Simulation summary

* amorphous InGaZnO4 of low density (4.75 g/cm³), O atom (bonded to 2 In and 1 Zn; 3.81 Å from the defect) at an O vacancy holding one H (charge -1; as H on metal; the missing O was bonded to 2 In and 1 Zn; nearest metals Zn at 1.8 Å, In at 2.3 Å, In at 2.3 Å, Ga at 3.2 Å and Ga at 3.7 Å): r2SCAN (remark: such values missed their lab check; a learned potential made the glass; metals trap two of the electrons, and in HSE06 such forms are almost never as stable as charge +1) ¹⁷O NMR quadrupolar coupling parameter C_Q 4.09 MHz, η (EFG) 0.40